Simulation summary

the reaction Mo(PhMe)2(g) + 14 H2O2(g) → Mo(s) + 14 CO2(g) + 22 H2(g)
functional: r2SCAN+rVV10//rev-vdW-DF2
remark: this method missed its lab check, putting depositions too far uphill
electronic reaction energy: -35.36 eV
reaction free energy with each gas at 1 bar (200 °C): -51.32 eV
reaction free energy with each gas at 1 bar (300 °C): -53.78 eV
reaction free energy with each gas at 1 bar (400 °C): -56.27 eV

reaction Co(CO)3(NO)(g) + 2 SiH3N(CH3)2(g) → CoSi2(s) + 2 CH3NCH2(g) + 3 CO(g) + 4 H2(g) + NO(g)
functional: r2SCAN+rVV10//rev-vdW-DF2
remark: this method missed its lab check, putting depositions too far uphill
electronic reaction energy: 5.26 eV
reaction free energy with each gas at 1 bar (200 °C): 0.35 eV
reaction free energy with each gas at 1 bar (300 °C): -0.53 eV
reaction free energy with each gas at 1 bar (400 °C): -1.41 eV

reaction Rh(CH2CHCHCH2)Cp(g) + 1/4 CH3CH2OH(g) → Rh(s) + CpH(g) + CH2CHCHCH2(g) + 1/4 CH2CO(g)
functional: RPBE//rev-vdW-DF2
remark: this method missed its lab check, putting depositions too far uphill
electronic reaction energy: 0.30 eV
reaction free energy with each gas at 1 bar (200 °C): -0.66 eV
reaction free energy with each gas at 1 bar (300 °C): -0.85 eV
reaction free energy with each gas at 1 bar (400 °C): -1.03 eV

reaction TiCpCl3(g) + 7/6 Si3H8(g) → TiSi2(s) + CpH(g) + 3/2 SiCl2(g) + 25/6 H2(g)
functional: r2SCAN+rVV10//rev-vdW-DF2
remark: this method missed its lab check, putting depositions too far uphill
electronic reaction energy: 3.07 eV
reaction free energy with each gas at 1 bar (200 °C): 0.39 eV
reaction free energy with each gas at 1 bar (300 °C): -0.11 eV
reaction free energy with each gas at 1 bar (400 °C): -0.62 eV

the reaction Ru(C2H5)Cp(CO)2(g) + 2/5 chd(g) → Ru(s) + 14/15 C6H6(g) + 19/10 C2H4(g) + 2 CO(g), chd: 1,3-cyclohexadiene
functional: rev-vdW-DF2
remark: this method missed its lab check, putting depositions too far uphill
electronic reaction energy: 2.10 eV
reaction free energy with each gas at 1 bar (200 °C): -0.55 eV
reaction free energy with each gas at 1 bar (300 °C): -1.05 eV
reaction free energy with each gas at 1 bar (400 °C): -1.55 eV

the reaction 3 Mo(CO)6(g) + 2 SiH2Cl2(g) → Mo3Si(s) + SiCl4(g) + 18 CO(g) + 2 H2(g)
functional: r2SCAN+rVV10//rev-vdW-DF2
remark: this method missed its lab check, putting depositions too far uphill
electronic reaction energy: 14.24 eV
reaction free energy with each gas at 1 bar (200 °C): 2.62 eV
reaction free energy with each gas at 1 bar (300 °C): 0.42 eV
reaction free energy with each gas at 1 bar (400 °C): -1.75 eV

the reaction 1/2 Mo(s) + H2O(g) → 1/2 MoO2(s) + H2(g)
functional: RPBE//rev-vdW-DF2
remark: not checked against measurements
electronic reaction energy: -0.23 eV
reaction free energy with each gas at 1 bar (200 °C): -0.19 eV
reaction free energy with each gas at 1 bar (300 °C): -0.15 eV
reaction free energy with each gas at 1 bar (400 °C): -0.11 eV

reaction 3 MoO2Br2(g) + 4 SiHCl3(g) + 4 H2(g) → MoSi2(s) + 2 MoOBr3(g) + 2 SiCl4(g) + 4 HCl(g) + 4 H2O(g)
functional: RPBE//rev-vdW-DF2
remark: this method missed its lab check, putting depositions too far uphill
electronic reaction energy: 2.46 eV
reaction free energy with each gas at 1 bar (200 °C): 2.27 eV
reaction free energy with each gas at 1 bar (300 °C): 2.09 eV
reaction free energy with each gas at 1 bar (400 °C): 1.93 eV

reaction 3 Al(CH3CH(CH2)CH3)3(g) + TaCp(CO)4(g) → Al3Ta(s) + CpH(g) + 4 CH3CH(CH3)CH3(g) + 5 CH3C(CH2)CH3(g) + 4 CO(g)
functional: r2SCAN+rVV10//rev-vdW-DF2
remark: this method missed its lab check, putting depositions too far uphill
electronic reaction energy: 3.57 eV
reaction free energy with each gas at 1 bar (200 °C): -4.00 eV
reaction free energy with each gas at 1 bar (300 °C): -5.46 eV
reaction free energy with each gas at 1 bar (400 °C): -6.90 eV

the reaction 5 Al(C2H5)3(g) + TiI4(g) → TiAl(s) + 4 Al(C2H5)2I(g) + 7 C2H2(g) + 21/2 H2(g)
functional: optB88-vdW//rev-vdW-DF2
remark: this method missed its lab check, putting depositions too far uphill
electronic reaction energy: 20.40 eV
reaction free energy with each gas at 1 bar (200 °C): 8.16 eV
reaction free energy with each gas at 1 bar (300 °C): 6.14 eV
reaction free energy with each gas at 1 bar (400 °C): 4.09 eV

reaction 5 Al3Sc(s) + Al(CH3CH(CH2)CH3)3(g) → 4 Al4C3(s) + 5 ScH2(s) + 17/2 H2(g)
functional: RPBE//rev-vdW-DF2
remark: this method missed its lab check, putting depositions too far uphill
electronic reaction energy: 3.60 eV
reaction free energy with each gas at 1 bar (200 °C): -2.31 eV
reaction free energy with each gas at 1 bar (300 °C): -2.93 eV
reaction free energy with each gas at 1 bar (400 °C): -3.59 eV

reaction Nb(N(CH3)2)5(g) + 2 SiH3N(CH3)2(g) → NbSi2(s) + 7 CH3NCH2(g) + 13/2 H2(g)
functional: RPBE//rev-vdW-DF2
remark: this method missed its lab check, putting depositions too far uphill
electronic reaction energy: 5.51 eV
reaction free energy with each gas at 1 bar (200 °C): -2.81 eV
reaction free energy with each gas at 1 bar (300 °C): -4.26 eV
reaction free energy with each gas at 1 bar (400 °C): -5.73 eV

reaction 2 Ru(acac)2(CO)2(g) + 8 H2(g) + 3 SiH4(g) → Ru2Si3(s) + 10 C2H4(g) + 4 CO(g) + 8 H2O(g), acac: acetylacetonate
functional: optB88-vdW//rev-vdW-DF2
remark: this method missed its lab check, putting depositions too far uphill
electronic reaction energy: 3.00 eV
reaction free energy with each gas at 1 bar (200 °C): -3.44 eV
reaction free energy with each gas at 1 bar (300 °C): -5.03 eV
reaction free energy with each gas at 1 bar (400 °C): -6.57 eV

reaction 12/7 Ni2Si(s) + Ni(EtCp)2(g) → 1/7 Ni31Si12(s) + 19/2 C(s) + 9/2 CH4(g)
functional: r2SCAN+rVV10//rev-vdW-DF2
remark: this method missed its lab check, putting depositions too far uphill
electronic reaction energy: -5.75 eV
reaction free energy with each gas at 1 bar (200 °C): -7.82 eV
reaction free energy with each gas at 1 bar (300 °C): -8.19 eV
reaction free energy with each gas at 1 bar (400 °C): -8.55 eV

reaction 3 RhCp(CO)2(g) + 8 SiH2I2(g) → Rh3Si4(s) + 3 CpH(g) + 4 SiI4(g) + 6 CO(g) + 13/2 H2(g)
functional: r2SCAN+rVV10//rev-vdW-DF2
remark: this method missed its lab check, putting depositions too far uphill
electronic reaction energy: -1.29 eV
reaction free energy with each gas at 1 bar (200 °C): -5.96 eV
reaction free energy with each gas at 1 bar (300 °C): -6.86 eV
reaction free energy with each gas at 1 bar (400 °C): -7.75 eV

reaction 5 Nb(CH3O)5(g) + 3 SiHCl3(g) → Nb5Si3(s) + 25 CO(g) + 69/2 H2(g) + 9 HCl(g)
functional: rev-vdW-DF2
remark: this method missed its lab check, putting depositions too far uphill
electronic reaction energy: 57.46 eV
reaction free energy with each gas at 1 bar (200 °C): 10.40 eV
reaction free energy with each gas at 1 bar (300 °C): 2.54 eV
reaction free energy with each gas at 1 bar (400 °C): -5.37 eV

gas-to-solid reaction forming one TiSi(s) from TiCl4(g) and 3 SiH3N(CH3)2(g), with 3 HN(CH3)2(g), 2 SiCl2(g) and 3 H2(g) as by-products
functional: optB88-vdW//rev-vdW-DF2
remark: this method missed its lab check, putting depositions too far uphill
electronic reaction energy: 3.88 eV
reaction free energy with each gas at 1 bar (200 °C): 1.47 eV
reaction free energy with each gas at 1 bar (300 °C): 0.97 eV
reaction free energy with each gas at 1 bar (400 °C): 0.47 eV

reaction Ir(MeCp)(chd)(g) + 24 H2O(g) → Ir(s) + 12 CO2(g) + 63/2 H2(g), chd: 1,3-cyclohexadiene
functional: rev-vdW-DF2
remark: this method missed its lab check, putting depositions too far uphill
electronic reaction energy: 10.22 eV
reaction free energy with each gas at 1 bar (200 °C): -4.74 eV
reaction free energy with each gas at 1 bar (300 °C): -6.70 eV
reaction free energy with each gas at 1 bar (400 °C): -8.76 eV

reaction Sc(MeCp)3(g) + 3/2 [AlCl3]2(g) + 3 H2(g) → Al3Sc(s) + 3 cyclo[C(CH2)CHCHCHCH](g) + 9 HCl(g)
functional: optB88-vdW//rev-vdW-DF2
remark: this method missed its lab check, putting depositions too far uphill
electronic reaction energy: 17.16 eV
reaction free energy with each gas at 1 bar (200 °C): 12.07 eV
reaction free energy with each gas at 1 bar (300 °C): 11.12 eV
reaction free energy with each gas at 1 bar (400 °C): 10.18 eV

the reaction 3/4 RhSi(s) + SiHCl3(g) → 1/4 Rh3Si4(s) + 3/4 SiCl4(g) + 1/2 H2(g)
functional: optB88-vdW//rev-vdW-DF2
remark: not checked against measurements
electronic reaction energy: 0.02 eV
reaction free energy with each gas at 1 bar (200 °C): -0.05 eV
reaction free energy with each gas at 1 bar (300 °C): -0.06 eV
reaction free energy with each gas at 1 bar (400 °C): -0.07 eV

the reaction Ni(acac)2(g) + 4 SiH2Cl2(g) → NiSi2(s) + 2 CH3C(O)CHCCH2(g) + 2 SiCl2(g) + H2(g) + 4 HCl(g) + 2 H2O(g), acac: acetylacetonate
functional: r2SCAN+rVV10//rev-vdW-DF2
remark: this method missed its lab check, putting depositions too far uphill
electronic reaction energy: 9.21 eV
reaction free energy with each gas at 1 bar (200 °C): 4.48 eV
reaction free energy with each gas at 1 bar (300 °C): 3.56 eV
reaction free energy with each gas at 1 bar (400 °C): 2.64 eV

reaction Ru(EtCp)2(g) + SiHCl3(g) → RuSi(s) + 2 cyclo[C(CHCH3)CHCHCHCH](g) + 3 HCl(g)
functional: RPBE//rev-vdW-DF2
remark: this method missed its lab check, putting depositions too far uphill
electronic reaction energy: 3.00 eV
reaction free energy with each gas at 1 bar (200 °C): 0.40 eV
reaction free energy with each gas at 1 bar (300 °C): -0.08 eV
reaction free energy with each gas at 1 bar (400 °C): -0.56 eV